DFT (PBEsol) gives CrIr7 (Fm-3m, cubic) an incompressibility of 360 GPa.
PET-MAD-S 1.6 (machine-learned potential) predicts that HfZrMo2Si2 (Pmn21, orthorhombic) has an incompressibility of 158 GPa.
r2SCAN meta-GGA predicts that SrB2S4 (R-3) has an incompressibility of 29 GPa.
PET-OMat-S (machine-learned potential) predicts that Co2NiPd (P4/nmm) has an incompressibility of 178 GPa.